Calculated properties

* Zn diffusion along the coincidence interface of Mo(001) with TiN(001), matched at 8:9 surface cells, rotated by 45°, TiN strained by -0.7% and -0.7%: DFT (PBEsol) (remark: the same calculation in r2SCAN missed its lab check; an idealized interface) energy of the substitutional Zn above the most stable state of Zn there 0.00 eV